Calculated properties

r2SCAN predicts that H_i defect in amorphous In-Ga-Zn oxide, cation ratio In:Ga:Zn = 1:3:2 (remark: a learned potential made the glass; not checked against measurements; in r2SCAN it would probably ionise first at some sites) has a σ(Ea,min) over sites for a single metal-to-metal H hop, q = -1 of 0.33 eV.
r2SCAN gives amorphous indium zinc oxide (In:Zn = 1:3 in atomic ratio) with interstitial hydrogen (remark: a learned potential made the glass; not checked against measurements) a standard deviation across sites of the minimum activation energy for a single proton jump to another O, in the +1 charge state of 0.23 eV.
HSE06 predicts that O-site H (H_O) in a low-density amorphous InGaZnO4 model (5.53 g/cm³) (remark: a learned potential made the glass; not checked against measurements) has a σ(Ea,min) over sites for a single metal-to-metal H hop, q = +1 of 0.84 eV and a σ_sites of the minimum single-hop barrier for H moving from a metal to a hydroxyl, q = +1 of 0.23 eV.
HSE06 (relaxed in HSE06) gives an O vacancy holding two H in amorphous In-Ga-Zn oxide (In:Ga:Zn = 2:3:1) (remark: a learned potential made the glass; not checked against measurements; in r2SCAN it would probably ionise first at some sites) a σ(Ea,min) over sites for a single metal-to-metal H hop, q = 0 of 0.51 eV.
HSE06 (relaxed in HSE06) gives an O vacancy occupied by two H in amorphous In-Zn oxide with In:Zn = 1:5 (remark: a learned potential made the glass; not checked against measurements; in r2SCAN it would probably ionise first at some sites) a σ(Ea,min) over sites for a single metal-to-metal H hop, q = 0 of 0.22 eV.
HSE06 predicts that an O vacancy occupied by two H in amorphous In-Ga oxide with In:Ga = 3:1 (remark: a learned potential made the glass; not checked against measurements; in r2SCAN it would probably ionise first at some sites; a larger cell would probably lower r2SCAN's barrier at most sites) has a site-to-site spread (one standard deviation) of the lowest elementary-hop barrier from two metal-coordinated H to one metal-coordinated H plus a hydroxyl in the 0 charge state of 0.28 eV.
HSE06 (relaxed in HSE06) gives H_i defect in amorphous In-Ga-Zn oxide, cation ratio In:Ga:Zn = 2:2:1 (remark: a learned potential made the glass; not checked against measurements) a standard deviation across sites of the minimum activation energy for a single proton jump to another O, in the +1 charge state of 0.21 eV.
HSE06 gives a V_O filled by two H in amorphous In-Ga-Zn-O, In:Ga:Zn = 10:1:1 (remark: a learned potential made the glass; not checked against measurements; a larger cell would probably lower r2SCAN's barrier at most sites) a H2 formation barrier standard deviation over sites (lowest single hop from two metal-bound H, defect charge 0) of 0.35 eV.
HSE06 predicts that a V_O filled by two H in amorphous In-Ga-Zn-O, In:Ga:Zn = 2:1:2 (remark: a learned potential made the glass; not checked against measurements) has a σ(Ea,min) over sites for a single metal-to-metal H hop, q = 0 of 0.16 eV.
DD-PBE0 predicts that a V_O filled by two H in amorphous In-Ga-Zn-O, In:Ga:Zn = 1:1:2 (remark: a learned potential made the glass; not checked against measurements; in r2SCAN it would probably ionise first at some sites) has a σ(Ea,min) over sites for a single metal-to-metal H hop, q = 0 of 0.39 eV, a H2 formation barrier standard deviation over sites (lowest single hop from two metal-bound H, defect charge 0) of 0.38 eV and a site-to-site spread (one standard deviation) of the lowest elementary-hop barrier from two metal-coordinated H to one metal-coordinated H plus a hydroxyl in the 0 charge state of 0.47 eV.